Computed values

According to PBEsol ΔSCF on r2SCAN+rVV10 geometries, a surface Ge atom (bonded to 3 Ge, and to Cl of the adsorbate; 0.6 Å below the adsorbate-free surface's top heavy atom) beside intact adsorbed AlMe2Cl on bare Ge(100) slab with p(2×2) dimer buckling (at a coverage of 0.78/nm²) (remark: its lab check passed, but had no case like this; a 3p hole stands in for the 3d one; at best metastable, as a reacted form is lower) has a Ge 3d5/2 BE (vs. E$_{vac}$ of the adsorbate-free surface, one-point calibration to experiment) of 34.13 eV and a binding energy offset of the germanium 3d5/2 photoemission peak from the substrate's own peak of 0.31 eV.
According to HSE06 ΔSCF on r2SCAN+rVV10 geometries, a surface Ge atom (bonded to Cl, Si and Ge, and to C of the adsorbate; 2.0 Å below the adsorbate-free surface's top heavy atom) beside reacted C2H4 (inserted into a surface Ge-Si bond) on Cl-terminated Si$_{0.5}$Ge$_{0.5}$(100)-(2×1) (one Cl per dimer atom) (at a coverage of 0.82/nm²) (remark: one random arrangement of the alloy; a 3p hole stands in for the 3d one; other products may be lower) has a Ge 3d5/2 BE (vs. E$_{vac}$ of the adsorbate-free surface, one-point calibration to experiment) of 35.73 eV and a binding energy offset of the germanium 3d5/2 photoemission peak from the substrate's own peak of 0.62 eV.